{"formula": "Bi4NbTi4", "sg": "I4/m", "case": "(110) surface, top layer Bi, then Ti", "xc": "DFT (r2SCAN)", "perpendicular relaxation of the outermost bismuth atoms away from the slab's central plane [Å]": -0.03}
{"formula": "NbDySr2O6", "sg": "P21/c", "case": "Li-on-Sr substitution (LiSr), defect formation energy minimized over growth conditions", "xc": "r²SCAN with HSE06 band edges", "formation energy at the VBM for charge state +1 [eV]": 1.48, "formation energy at the VBM for charge state 0 [eV]": 2.16, "formation energy at the VBM for charge state -1 [eV]": 3.19}
{"formula": "Al3Ba3P5", "sg": "R-3c", "xc": "r²SCAN+rVV10", "E_hull [meV atom⁻¹]": 0.0, "cohesive energy of the solid [eV/atom]": 4.36, "density ρ [g cm⁻³]": 3.62, "experiment": "density 3.624 g/cm³ (rhombohedral, 200 K, X-ray density)"}
{"formula": "LaVO4", "sg": "P21/c", "case": "(001) surface, ending in O over 2 O, from the bulk band edges", "xc": "DFT (r2SCAN)", "electron affinity χ [eV]": 3.9}